Computed values

[DFT-r2SCAN] Ag4 F5 Li1 (space group I4): average QTAIM charge of Li = 0.92 e, average QTAIM charge of Ag = 0.72 e, average QTAIM charge of F = -0.76 e
[DFT-r2SCAN] Pd1 Ru2 Zn9 (space group P4/mmm): resistivity × MFP, worst axis = 15.8 ×10⁻¹⁶ Ω m²
[DFT-r2SCAN] NaNb₃O₈ (sodium triniobate) (space group Pmmn): effective mass of electrons = 1.10 m_e
[DFT-r2SCAN] Ga1 Mn5 V6 (space group Immm): 4p orbital population per Ga atom (occupied states) = 2.9, centre of gravity of the occupied Ga 4p states with respect to the Fermi energy = -3.06 eV
[DFT-r2SCAN] Ca3Mg7Pt4 (space group C2/m): average Bader volume per Ca atom = 14.7 Å^3, average Bader volume per Mg atom = 9.0 Å^3, average Bader volume per Pt atom = 47.9 Å^3
[DFT-r2SCAN] Au1 Pt2 Ru1 (space group R-3m): minimum Ru–Pt interatomic distance = 2.69 angstrom, shortest Au–Au distance = 2.78 angstrom
[DFT-r2SCAN] Rb3Rh2H9 (space group P63/mmc): principal EFG component Vzz at the Rh site = -6.14 ×10²¹ V/m², Rh-site field-gradient asymmetry parameter = 0.00
[DFT-r2SCAN] Ba2 La1 O4 Sr1 (space group P2/m): real relative permittivity (n² − k²) at 633 nm = 0.48, imaginary part of the relative permittivity at 633 nm = 0.85
[DFT-r2SCAN] Ag1 Au4 Ga2 La1 (space group R-3m): 5d orbital population per Au atom (occupied states) = 9.6, centre of gravity of the occupied Au 5d states with respect to the Fermi energy = -4.76 eV, 4s orbital population per Ga atom (occupied states) = 1.4, centre of gravity of the occupied Ga 4s states with respect to the Fermi energy = -6.41 eV, 4p orbital population per Ga atom (occupied states) = 2.4, centre of gravity of the occupied Ga 4p states with respect to the Fermi energy = -3.52 eV
[DFT-r2SCAN] Sc2 Zn1 (space group P6₃/mmc): ΔHf = -0.3 eV per atom
[DFT-r2SCAN] Cu5 La12 Mg1 (space group Immm): average Bader volume per La atom = 31.7 Å^3, average Bader volume per Mg atom = 37.4 Å^3, average Bader volume per Cu atom = 26.0 Å^3
[DFT-r2SCAN] Ga3 Y1 Zr1 (space group Cmcm): volume = 20 Å^3/atom